Calculated properties

Task: estimate the GFN1-xTB (tight binding) result for In6P5As in Cm (+2% uniaxial strain along [001]).
Answer: E_strain 2.194 meV/atom and axial stress under uniaxial loading (tensile positive) 1.343 GPa